Simulation summary

We ran DFT (r2SCAN) on rhombohedral HfTaC$_{2}$ (space group R$\bar{3}$m, #166) and found that its ρ is 13.58 g cm⁻³, its cohesive energy is 8.32 eV per atom and its density of states at the Fermi level is 0.27 per eV per atom. Experiment gives Ta0.5Hf0.5C (alloy, rock salt, Fm-3m) a density of 13.6 g/cm³ (X-ray diffraction).
We ran DFT (PBE) on epsilon-niobium nitride and found that its ρ is 8.19 g cm⁻³, its energy relative to competing phases is -72 meV atom⁻¹, its cohesive energy is 7.27 eV per atom and its density of states at the Fermi level is 0.16 per eV per atom. Experimentally, NbN (hexagonal) has a density of 8.43 g/cm³. Experimentally, NbN (phase not stated) has a cohesive energy of 347 kcal/mol, or 7.52 eV per atom.
When monoclinic sodium carbide (space group P2$_{1}$/c, #14) is calculated with DFT (r2SCAN), the ρ is 1.62 g cm⁻³. As measured, Na2C2 (tetragonal, I41/acd) has a density of 1.575 g/cm³.
We ran r2SCAN+rVV10 on orthorhombic zirconium trichloride (space group Pmmn, #59) and found that its ρ is 3.11 g cm⁻³, its energy relative to competing phases is 5 meV atom⁻¹ and its cohesive energy is 4.59 eV per atom. When ZrCl3 (phase not stated) is measured, the density is 3.05 g/cm³.
When M′-samarium tantalate is calculated with DFT (r2SCAN), the ρ is 8.50 g cm⁻³ and the energy relative to competing phases is -67 meV atom⁻¹. In experiments on SmTaO4 (C2/c), the density is 8.55 g/cm³ (X-ray diffraction).
We ran DFT (r2SCAN) on monoclinic K$_{2}$BeSiS$_{4}$ (space group C2, #5) and found that its ρ is 2.07 g cm⁻³, its energy relative to competing phases is 11 meV atom⁻¹ and its cohesive energy is 4.02 eV per atom.
We ran DFT (PBEsol) on tetragonal CsRh$_{2}$As$_{2}$ (space group I4/mmm, #139) and found that its ρ is 7.03 g cm⁻³ and its density of states at the Fermi level is 0.29 per eV per atom.
We ran DFT (r2SCAN) on rhombohedral HfMn$_{3}$Rh$_{4}$ (space group R$\bar{3}$m, #166) and found that its ρ is 10.59 g cm⁻³, its cohesive energy is 5.39 eV per atom and its density of states at the Fermi level is 0.295 per eV per atom.
We ran r2SCAN+U on hexagonal cerium(III) bromide (space group P6$_{3}$/m, #176) and found that its ρ is 5.03 g cm⁻³ and its energy relative to competing phases is -245 meV atom⁻¹. As measured, it has a density of 5.2 g/cm³ (single crystal, undoped).
We ran DFT (r2SCAN) on tetragonal GdSbTe (space group P4/nmm, #129) and found that its ρ is 7.82 g cm⁻³, its energy relative to competing phases is -64 meV atom⁻¹, its cohesive energy is 4.23 eV per atom and its density of states at the Fermi level is 0.17 per eV per atom.
When Cs2SrMgBi2 (space group Pmc21) is calculated with r2SCAN+rVV10, the ρ is 5.64 g cm⁻³, the energy relative to competing phases is 33 meV atom⁻¹ and the cohesive energy is 2.48 eV per atom.
When LiNbO3-type FeScO$_{3}$ is calculated with r2SCAN+U, the ρ is 4.54 g cm⁻³.
When rhombohedral GdPtCu$_{3}$Zn (space group R3m, #160) is calculated with r2SCAN+rVV10, the ρ is 11.57 g cm⁻³, the energy relative to competing phases is 42 meV atom⁻¹, the cohesive energy is 4.53 eV per atom and the density of states at the Fermi level is 0.29 per eV per atom.
When trigonal potassium ferrite (space group P3$_{2}$21, #154) is calculated with r2SCAN+U, the ρ is 3.31 g cm⁻³ and the energy relative to competing phases is 41 meV atom⁻¹.
When trigonal UW$_{2}$C$_{2}$ (space group P$\bar{3}$m1, #164) is calculated with DFT (r2SCAN), the ρ is 15.95 g cm⁻³, the energy relative to competing phases is 107 meV atom⁻¹, the cohesive energy is 7.52 eV per atom and the density of states at the Fermi level is 0.53 per eV per atom.
When rhombohedral KScTe$_{2}$ (space group R$\bar{3}$m, #166) is calculated with DFT (PBE), the ρ is 4.27 g cm⁻³, the energy relative to competing phases is -76 meV atom⁻¹ and the cohesive energy is 3.72 eV per atom.